DFT results

crystal & symmetry & system & method & remark & result \\
\hline
chalcopyrite CuFeS2 & - & - & DFT-r2SCAN & not the ground state; doubtful & density of states within about 0.4 eV of the Fermi level 0.740 states/eV per atom \\
Ag3Zn4Al4 & P-1 & neutral H interstitial defect, 33-atom simulation cell & DFT-PBEsol & - & density of states within about 0.4 eV of the Fermi level 0.291 states/eV per atom \\
PbSnTe2 & Pmma & - & rMS-RPBEl & - & density of states within about 0.4 eV of the Fermi level 0.180 states/eV per atom \\
FeRh4AuGa2 & P4/mmm & - & DFT-r2SCAN & - & density of states within about 0.4 eV of the Fermi level 0.614 states/eV per atom; spin polarisation near the Fermi level -12.54 %; largest spin moment on one atom 3.336 μB \\
Zr4Zn6AlSn5 & Fmmm & - & DFT-PBEsol & - & density of states within about 0.4 eV of the Fermi level 0.430 states/eV per atom \\
Ta4V3 & C2/m & - & DFT-PBEsol & - & density of states within about 0.4 eV of the Fermi level 1.498 states/eV per atom \\
2H-NbSe2 & - & - & revTPSS & - & density of states within about 0.4 eV of the Fermi level 0.726 states/eV per atom \\
rocksalt MnN & Fm-3m & Nb on the Mn site, 1 out of 16 & DFT-r2SCAN & not the ground state & density of states within about 0.4 eV of the Fermi level 0.371 states/eV per atom; spin polarisation near the Fermi level 42.81 %; net spin moment of the cell 55.38 μB; largest spin moment on one atom 3.546 μB \\
Ta2Si & I4/mcm & - & SCAN & - & density of states within about 0.4 eV of the Fermi level 0.550 states/eV per atom \\
Ba4PdZn3 & Pmm2 & - & DFT-HSE06 & - & density of states within about 0.4 eV of the Fermi level 0.703 states/eV per atom \\
Co2Al3Si & Fd-3m & neutral Al-on-Si antisite, 24-atom cell & DFT-r2SCAN & - & density of states within about 0.4 eV of the Fermi level 0.272 states/eV per atom \\
Ca3Cu2Mn2As4 & P-3m1 & neutral As vacancy defect (4-fold site), 33-atom simulation cell & DFT-r2SCAN & - & density of states within about 0.4 eV of the Fermi level 0.285 states/eV per atom; spin polarisation near the Fermi level 5.11 %; net spin moment of the cell 0.770 μB; largest spin moment on one atom 4.238 μB \\
TiSn2TaS8 & - & neutral S vacancy defect (next to 2 Sn and 1 Ti) in a sheet, 36-atom simulation cell & DFT (LDA) & - & density of states within about 0.4 eV of the Fermi level 0.154 states/eV per atom \\
Cr3Si4 & I4/mmm & - & DFT (LDA) & - & density of states within about 0.4 eV of the Fermi level 0.394 states/eV per atom \\
PuNTe & P4/nmm & - & rVV10+SOC & - & density of states within about 0.4 eV of the Fermi level 1.426 states/eV per atom; largest spin moment on one atom 3.688 μB; largest orbital moment on one atom, in size 1.616 μB \\
Ba2MnZn2As2O2 & I4/mmm & neutral Zn vacancy, 36-atom cell & DFT-r2SCAN & - & density of states within about 0.4 eV of the Fermi level 0.161 states/eV per atom; spin polarisation near the Fermi level 33.15 %; net spin moment of the cell 18.67 μB; largest spin moment on one atom 4.101 μB \\
Mg2Fe3P & R-3m & - & DFT-HSE06 & not the ground state & density of states within about 0.4 eV of the Fermi level 0.435 states/eV per atom; spin polarisation near the Fermi level -36.22 %; largest spin moment on one atom 2.639 μB \\
β-Mn-type Mo3Al2C & - & Pt on the Al site, dopant: Pt, 6.25% & DFT-r2SCAN & doubtful: the cells may differ in a second way, such as a distortion that only some of them made, so their differences needn't come from the stated change & density of states within about 0.4 eV of the Fermi level 0.595 states/eV per atom \\
ZrNb2Al & P4/mmm & In on the Al site, 1 out of 8 & DFT-HSE06 & - & density of states within about 0.4 eV of the Fermi level 0.721 states/eV per atom \\
Mg4Pd5Bi4 & R3m & neutral Bi vacancy defect (site 4 of 4), 52-atom simulation cell & DFT-PBEsol & - & density of states within about 0.4 eV of the Fermi level 0.353 states/eV per atom \\
CrFe2AlC & P4/mmm & - & SOGGA & - & density of states within about 0.4 eV of the Fermi level 0.931 states/eV per atom; spin polarisation near the Fermi level -16.33 %; largest spin moment on one atom 1.377 μB \\
Ga2Al3N4P & R3m & As on the N site (site 3 of 4), 1 out of 12 & r²SCAN+D4+SOC & - & density of states within about 0.4 eV of the Fermi level 0.054 states/eV per atom \\
SrLa3Ti4O12 & Pmm2 & - & mBEEF & - & density of states within about 0.4 eV of the Fermi level 0.407 states/eV per atom \\
MgCu2SbS4 & I-42m & - & DFT (LDA) & - & density of states within about 0.4 eV of the Fermi level 0.323 states/eV per atom \\
RuPt8 & I4/mmm & Rh on the Pt site (next to 10 Pt and 2 Ru), 1 out of 24 & DFT-PBEsol & - & density of states within about 0.4 eV of the Fermi level 1.504 states/eV per atom \\
Co7Ag5Cu2 & P3m1 & Au on the Cu site (site 1 of 2), dopant: Au, 25% & BEEF-vdW & - & density of states within about 0.4 eV of the Fermi level 0.748 states/eV per atom; spin polarisation near the Fermi level -60.72 %; net spin moment of the cell 23.31 μB; largest spin moment on one atom 1.743 μB \\
Y4BiTe3 & I4/mmm & neutral Bi-on-Te antisite (site 1 of 2), 40-atom cell & TM & doubtful: the average over energy may be far from the value at the Fermi level itself, and can even change the other way & density of states within about 0.4 eV of the Fermi level 0.504 states/eV per atom \\
In5Sn2 & C2/m & neutral H interstitial defect, 28-atom simulation cell & MVS & - & density of states within about 0.4 eV of the Fermi level 0.454 states/eV per atom \\
D022 TaPd3 & - & Nb on the Ta site, 1 out of 9 & DFT-r2SCAN & - & density of states within about 0.4 eV of the Fermi level 0.380 states/eV per atom \\
VNbMo2O10 & P4mm & neutral O vacancy defect (next to 1 Mo and 1 V), 28-atom simulation cell & DFT-HSE06 & - & density of states within about 0.4 eV of the Fermi level 0.004 states/eV per atom; net spin moment of the cell 4 μB; largest spin moment on one atom 1.485 μB \\
Mg2Ag5Cu & Pbam & - & DFT-PBEsol & - & density of states within about 0.4 eV of the Fermi level 0.290 states/eV per atom \\
Zr5Si4 & P63/mcm & - & vdW-DF-cx & - & density of states within about 0.4 eV of the Fermi level 0.527 states/eV per atom \\